compound, case, theory, remark, Hf 4f7/2 XPS binding energy referred to the vacuum level of the surface before adsorption and calibrated to a single measured peak [eV]
a-HfO2 functionalized with OH at 6.7 groups/nm², "surface Hf atom (bonded to 6 O, and to N of the adsorbate; 3.2 Å below the adsorbate-free surface's top heavy atom) beside intact adsorbed SiMe3(NMe2), at a coverage of 0.84/nm²", r²SCAN ΔSCF on r²SCAN+rVV10 geometries, "its lab check passed, but had no case like this; one small patch, and a learned potential made the glass; its calibration, in a metal, may not carry over; less sure for a transition metal in a compound", 20.80